Simulation summary

Q: What does PET-OMAD-S (machine-learned potential) give for PbGaIr₂ (P6̄m2, #187)?
A: The lowest optical phonon at the zone centre (negative if imaginary) is 102.1 cm⁻¹.

Q: What does PET-OMat-S+D3(BJ) (machine-learned potential) give for ordered Cs₀.₅Na₀.₅PbCl₃ (P4/mmm, #123)?
A: The lowest optical phonon at the zone centre (negative if imaginary) is 16.90 cm⁻¹.

Task: estimate the GFN1-xTB (tight binding) result for AlB₃N₃P (Imm2, #44).
Answer: lowest optical phonon at the zone centre (negative if imaginary) -226.1 cm⁻¹

Task: estimate the PET-OMat-S (machine-learned potential) result for PbRbBr₃ (Pm3̄m, #221) (P = 2 GPa).
Answer: lowest optical phonon at the zone centre (negative if imaginary) -28.55 cm⁻¹

Q: What does PET-MAD-S 1.6 (machine-learned potential) give for ordered Ga₀.₅Al₀.₅N (P3m1, #156) ((0001) in-plane biaxial strain of +3%, no out-of-plane cell relaxation)?
A: The lowest optical phonon at the zone centre (negative if imaginary) is 194.9 cm⁻¹.

Q: What does MACE-MPA-0 (machine-learned potential) give for CaCl2-type CaBr₂ (+2.4% isotropic strain within the (100) plane)?
A: The lowest optical phonon at the zone centre (negative if imaginary) is 16.36 cm⁻¹.

Q: What does r²SCAN give for GeSi7 (P-4m2)?
A: The lowest optical phonon at the zone centre (negative if imaginary) is 104.9 cm⁻¹.

Task: estimate the PET-OMat-S (machine-learned potential) result for ordered GaAs₀.₂₅Sb₀.₅P₀.₂₅ (Pm, #6).
Answer: lowest optical phonon at the zone centre (negative if imaginary) 30.99 cm⁻¹

Q: What does PBEsol give for BC₂As (Pmm2, #25) (-1% isotropic strain within the (100) plane)?
A: The lowest optical phonon at the zone centre (negative if imaginary) is 328.4 cm⁻¹.

Q: What does LDA give for beta-Li3N (P63/mmc)?
A: The lowest optical phonon at the zone centre (negative if imaginary) is 243.6 cm⁻¹, the mean electronic relative permittivity is 5.337, the long-wavelength refractive index (mean over directions) is 2.310 and the birefringence (extraordinary less ordinary index) is 0.180.
As measured, Li3N (P6/mmm) has a refractive index of 2.12 (at 589 nm).

Task: estimate the SevenNet-l3i5 (machine-learned potential) result for ZnBa₃P₂O (P4/mmm, #123).
Answer: lowest optical phonon at the zone centre (negative if imaginary) -117.9 cm⁻¹

Q: What does rev-vdW-DF2 give for CdBi4Te7 (P-3m1)?
A: The lowest optical phonon at the zone centre (negative if imaginary) is 18.04 cm⁻¹.

Q: What does r²SCAN give for In2GaAlO6 (P-6m2)?
A: The lowest optical phonon at the zone centre (negative if imaginary) is 91.78 cm⁻¹.

Task: estimate the MACE-MPA-0 (machine-learned potential) result for ordered Ba₃Sn₀.₅Si₀.₅O₅ (I4̄2m, #121).
Answer: lowest optical phonon at the zone centre (negative if imaginary) -68.39 cm⁻¹

Q: What does PBEsol give for ZrSiO4 (F-43m)?
A: The lowest optical phonon at the zone centre (negative if imaginary) is 48.68 cm⁻¹, the mean electronic relative permittivity is 2.317, the long-wavelength refractive index (mean over directions) is 1.522 and the birefringence (extraordinary less ordinary index) is 0.000.
Measurements on ZrSiO4 (phase not stated) find an electronic permittivity of 3.8 (refractive index squared). Measurements on ZrSiO4 (zircon, I41/amd) find a refractive index of 1.92 (visible light) and a size of the birefringence of 0.059 (at 589 nm).

Task: estimate the PW91 result for Pb₃Se₂Te (P3̄m1, #164).
Answer: lowest optical phonon at the zone centre (negative if imaginary) 35.66 cm⁻¹